DFT results

According to HSE06+SOC, p-type transport in Li₃Zn₂Sn₄ (P6₃/mmc) has a Seebeck coefficient α for a doping density of 1e+18/cm³ at 600 K of 13 μV K⁻¹, a Seebeck coefficient α for a doping density of 1e+19/cm³ at 600 K of 13 μV K⁻¹, a Seebeck coefficient α for a doping density of 1e+20/cm³ at 600 K of 13 μV K⁻¹ and a Seebeck coefficient α for a doping density of 1e+21/cm³ at 600 K of 18 μV K⁻¹.
According to HSE06+SOC, electrons in YMoN3 (C2/c) has a Seebeck coefficient α for a doping density of 1e+18/cm³ at 600 K of -744 μV K⁻¹, a Seebeck coefficient α for a doping density of 1e+19/cm³ at 600 K of -546 μV K⁻¹, a Seebeck coefficient α for a doping density of 1e+20/cm³ at 600 K of -350 μV K⁻¹ and a Seebeck coefficient α for a doping density of 1e+21/cm³ at 600 K of -166 μV K⁻¹.
According to HSE06+SOC, holes in ScH3 (Fm-3m) has a Seebeck coefficient α for a doping density of 1e+18/cm³ at 600 K of -13 μV K⁻¹, a Seebeck coefficient α for a doping density of 1e+19/cm³ at 600 K of -13 μV K⁻¹, a Seebeck coefficient α for a doping density of 1e+20/cm³ at 600 K of -12 μV K⁻¹ and a Seebeck coefficient α for a doping density of 1e+21/cm³ at 600 K of -4 μV K⁻¹.
According to r2SCAN+SOC, n-type conduction in Ruddlesden–Popper Sr₃Ti₂O₇ has a Seebeck coefficient α for a doping density of 1e+18/cm³ at 600 K of -607 μV K⁻¹, a Seebeck coefficient α for a doping density of 1e+19/cm³ at 600 K of -410 μV K⁻¹, a Seebeck coefficient α for a doping density of 1e+20/cm³ at 600 K of -216 μV K⁻¹ and a Seebeck coefficient α for a doping density of 1e+21/cm³ at 600 K of -54 μV K⁻¹.
At the HSE06+SOC level, n-type conduction in Sr₂Zr₇O₁₆ (R3̄) shows a Seebeck coefficient α for a doping density of 1e+18/cm³ at 600 K of -800 μV K⁻¹, a Seebeck coefficient α for a doping density of 1e+19/cm³ at 600 K of -601 μV K⁻¹, a Seebeck coefficient α for a doping density of 1e+20/cm³ at 600 K of -403 μV K⁻¹ and a Seebeck coefficient α for a doping density of 1e+21/cm³ at 600 K of -207 μV K⁻¹.
According to r2SCAN+SOC, p-type transport in Zn₄V₂O₉ (P2₁) has a Seebeck coefficient α for a doping density of 1e+18/cm³ at 600 K of 739 μV K⁻¹, a Seebeck coefficient α for a doping density of 1e+19/cm³ at 600 K of 540 μV K⁻¹, a Seebeck coefficient α for a doping density of 1e+20/cm³ at 600 K of 342 μV K⁻¹ and a Seebeck coefficient α for a doping density of 1e+21/cm³ at 600 K of 142 μV K⁻¹.
According to HSE06+SOC, holes in 3R-MoSeS (R3m) has a Seebeck coefficient α for a doping density of 1e+18/cm³ at 600 K of 550 μV K⁻¹, a Seebeck coefficient α for a doping density of 1e+19/cm³ at 600 K of 353 μV K⁻¹, a Seebeck coefficient α for a doping density of 1e+20/cm³ at 600 K of 168 μV K⁻¹ and a Seebeck coefficient α for a doping density of 1e+21/cm³ at 600 K of 60 μV K⁻¹.
According to HSE06+SOC, n-type conduction in CaSc₂TiO₆ (R3) (remark: The electrons are so heavy that they may hop rather than move in bands, which the calculation assumes) has a Seebeck coefficient α for a doping density of 1e+18/cm³ at 600 K of -891 μV K⁻¹, a Seebeck coefficient α for a doping density of 1e+19/cm³ at 600 K of -693 μV K⁻¹, a Seebeck coefficient α for a doping density of 1e+20/cm³ at 600 K of -494 μV K⁻¹ and a Seebeck coefficient α for a doping density of 1e+21/cm³ at 600 K of -295 μV K⁻¹.
At the HSE06+SOC level, p-type transport in AgZnAsS₃ (Cc) shows a Seebeck coefficient α for a doping density of 1e+18/cm³ at 600 K of 693 μV K⁻¹, a Seebeck coefficient α for a doping density of 1e+19/cm³ at 600 K of 495 μV K⁻¹, a Seebeck coefficient α for a doping density of 1e+20/cm³ at 600 K of 299 μV K⁻¹ and a Seebeck coefficient α for a doping density of 1e+21/cm³ at 600 K of 123 μV K⁻¹.
At the r2SCAN+SOC level, n-type conduction in Cu₂MgSnTe₄ (I4̄) (remark: The undoped crystal's own electrons and holes change the coefficient by 10 μV/K or more up to 10¹⁹ per cm³ at 300 K, up to 10¹⁹ at 600 K and up to 10²⁰ at 900 K, and the second set's often at heavier doping and lower temperature too. Those values hang on the gap, and on giving electrons and holes the same relaxation time. r2SCAN usually makes a gap too narrow. HSE06 gives these bands a gap of 0.54 eV) shows a Seebeck coefficient α for a doping density of 1e+18/cm³ at 600 K of -68 μV K⁻¹, a Seebeck coefficient α for a doping density of 1e+19/cm³ at 600 K of -119 μV K⁻¹, a Seebeck coefficient α for a doping density of 1e+20/cm³ at 600 K of -125 μV K⁻¹ and a Seebeck coefficient α for a doping density of 1e+21/cm³ at 600 K of -62 μV K⁻¹.
According to HSE06+SOC, p-type transport in CsCl-type PbS has a Seebeck coefficient α for a doping density of 1e+18/cm³ at 600 K of 71 μV K⁻¹, a Seebeck coefficient α for a doping density of 1e+19/cm³ at 600 K of 72 μV K⁻¹, a Seebeck coefficient α for a doping density of 1e+20/cm³ at 600 K of 73 μV K⁻¹ and a Seebeck coefficient α for a doping density of 1e+21/cm³ at 600 K of 76 μV K⁻¹.
According to r2SCAN+SOC, p-type transport in BaCaSn (Pnma) (remark: The undoped crystal's own electrons and holes change the coefficient by 10 μV/K or more up to 10¹⁹ per cm³ at 600 K and up to 10²⁰ at 900 K, and the second set's often at heavier doping and lower temperature too. Those values, of which some even have their sign reversed, hang on the gap, and on giving electrons and holes the same relaxation time. r2SCAN usually makes a gap too narrow. HSE06 gives these bands a gap of 0.57 eV) has a Seebeck coefficient α for a doping density of 1e+18/cm³ at 600 K of 50 μV K⁻¹, a Seebeck coefficient α for a doping density of 1e+19/cm³ at 600 K of 425 μV K⁻¹, a Seebeck coefficient α for a doping density of 1e+20/cm³ at 600 K of 251 μV K⁻¹ and a Seebeck coefficient α for a doping density of 1e+21/cm³ at 600 K of 90 μV K⁻¹.